DFT results

- SrPd7Sb2P2 (C2/m, monoclinic): r2SCAN nearest-neighbour bond length d(Pd–P) 2.27 Å, nearest-neighbour bond length d(Pd–Sb) 2.67 Å, nearest-neighbour bond length d(Sr–Pd) 2.96 Å
- Yb4Bi3 (I-43d, cubic): r²SCAN+rVV10 nearest-neighbour bond length d(Yb–Bi) 3.16 Å
- C6H7ClIN (Pca21): r²SCAN+rVV10 nearest-neighbour bond length d(H–N) 1.04 Å, nearest-neighbour bond length d(C–H) 1.08 Å, C–C nearest-neighbor distance 1.39 Å, nearest-neighbour bond length d(H–Cl) 2.00 Å, nearest-neighbour bond length d(C–I) 2.10 Å
- α-LiBNH5: r²SCAN+rVV10 nearest-neighbour bond length d(N–H) 1.02 Å, nearest-neighbour bond length d(B–H) 1.23 Å, nearest-neighbour bond length d(Li–H) 1.96 Å
- Fe2Ni8Pd (C2/m, monoclinic): r2SCAN nearest-neighbour bond length d(Fe–Ni) 2.43 Å, Ni–Ni nearest-neighbor distance 2.44 Å, nearest-neighbour bond length d(Ni–Pd) 2.53 Å
- Li3Tl3MgBr8 (R-3m, rhombohedral): r²SCAN+rVV10 nearest-neighbour bond length d(Mg–Br) 2.70 Å, nearest-neighbour bond length d(Li–Br) 2.74 Å, nearest-neighbour bond length d(Tl–Br) 3.27 Å
- Tb5DyN6 (C2/m, monoclinic): r2SCAN nearest-neighbour bond length d(Dy–N) 2.45 Å, nearest-neighbour bond length d(Tb–N) 2.46 Å
- YFe2C2 (I4/mmm, tetragonal): r2SCAN nearest-neighbour bond length d(Fe–C) 1.91 Å, nearest-neighbour bond length d(Y–C) 2.87 Å
- Mo2Pt (C2/m, monoclinic): r2SCAN Mo–Mo nearest-neighbor distance 2.67 Å, Pt–Pt nearest-neighbor distance 2.67 Å
- Rb2KMnO4 (Imm2, orthorhombic): r²SCAN+U nearest-neighbour bond length d(Mn–O) 1.69 Å, nearest-neighbour bond length d(K–O) 2.47 Å, nearest-neighbour bond length d(Rb–O) 2.73 Å
- PdCu6Zn2 (C2/m, monoclinic): r2SCAN Cu–Cu nearest-neighbor distance 2.48 Å, nearest-neighbour bond length d(Cu–Zn) 2.56 Å, nearest-neighbour bond length d(Pd–Cu) 2.61 Å
- Cu3Mg3(AsO4)4 (P2_1/c, monoclinic): r2SCAN nearest-neighbour bond length d(As–O) 1.64 Å, nearest-neighbour bond length d(Cu–O) 1.91 Å, nearest-neighbour bond length d(Mg–O) 1.94 Å